Simulation summary

Within PBEsol, GaB2N2P in I-4m2, No. 119 is found to have an elastic constant C13 of 135.2 GPa, an elastic constant C33 of 415.0 GPa, an elastic constant C44 of 195.9 GPa, a Poisson's ratio (Hill average) of 0.194, a Vickers hardness (empirical estimate) of 24.74 GPa and a longitudinal speed of sound in a polycrystal of 9.956 km/s.

TaMoC2 in P-3m1, No. 164 was studied in PBEsol, where its elastic constant C13 equals 259.5 GPa, its elastic constant C33 equals 667.6 GPa, its elastic constant C44 equals 235.8 GPa, its Poisson's ratio (Hill average) equals 0.248, its longitudinal speed of sound in a polycrystal equals 7.265 km/s and its transverse speed of sound in a polycrystal equals 4.206 km/s.